Calculated properties

self-supporting (001)-cut sheet of tetragonal anatase (I41/amd) TiO2 made up of 5 layers of cations, uncovered surfaces
functional: LDA on r²SCAN+rVV10 geometries
remark: not checked against measurements; these methods wrongly put other TiO2 phases below rutile
ΔE vs. bulk rutile (P42/mnm): 437.4 meV per cation
bulk transformation energy from rutile (P42/mnm) to the polymorph from which the slab was cut: -35.8 meV per cation